ωB97M-V//r2SCAN+rVV10 run on GaF₃(01-12) (5-fold-coordinated site), reaction Ga* + 3 F* + PEt3(g) → Ga vacancy + GaF3(PEt3)(g) at a top Ga atom (originally bonded to 5 F), cell area 2.01 nm² (remark: not checked against measurements) finished: overall reaction energy per atom removed = 2.70 eV